Calculated properties

yttrium hafnium sulfide Y2HfS5 (Pnma) by r²SCAN -> effective hole mass along the crystallographic c axis 0.56 m₀, mh* (∥ b) 0.82 m₀, effective mass of holes in the a direction 1.0 m₀
sodium platinum carbide Na2PtC2 (P-3m1) by r²SCAN -> in-plane (ab) hole effective mass 9.3 m₀, effective hole mass along the crystallographic c axis 0.18 m₀
Au4SiP8 (I41/a) by r²SCAN -> in-plane (ab) hole effective mass 1.0 m₀, effective hole mass along the crystallographic c axis 0.58 m₀
EuHP4O12 (P-1) by r²SCAN -> hole mass mh at 9° off the b-axis 34 m₀